r2SCAN predicts that LiAg₃Cl₆ (Cmmm, no. 65) has a shortest Ag–Cl bond length of 2.37 Å and a shortest Li–Cl bond length of 2.72 Å. r2SCAN gives Ni6GaTe2 (I4mm) a shortest Ni–Ga bond length of 2.47 Å, a shortest Ni–Te bond length of 2.47 Å and a first-neighbor distance r(Ni–Ni) of 2.48 Å. r2SCAN+U predicts that Fr₂PuO₃ (Cmc2₁, no. 36) has a shortest Pu–O bond length of 2.04 Å and a shortest Fr–O bond length of 3.07 Å. r2SCAN+U predicts that CuMgMn₃O₈ (Cm, no. 8) has a shortest Mn–O bond length of 1.84 Å, a shortest Mg–O bond length of 1.93 Å and a shortest Cu–O bond length of 1.96 Å. r2SCAN+rVV10 gives KCuSnCl6 (P-31c) a shortest Sn–Cl bond length of 2.46 Å, a shortest Cu–Cl bond length of 2.51 Å and a shortest K–Cl bond length of 3.07 Å. r2SCAN gives Zr₄Ir₇Sn₆ (Im3̄m, no. 229) a shortest Ir–Sn bond length of 2.67 Å and a shortest Zr–Ir bond length of 3.03 Å. r2SCAN predicts that SrLaS2F (P4/nmm) has a shortest Sr–F bond length of 2.49 Å and a shortest La–S bond length of 2.61 Å. r2SCAN predicts that Tb₃Co₃Ga (Cmcm, no. 63) has a first-neighbor distance r(Co–Co) of 2.30 Å, a shortest Co–Ga bond length of 2.48 Å and a shortest Tb–Co bond length of 2.82 Å.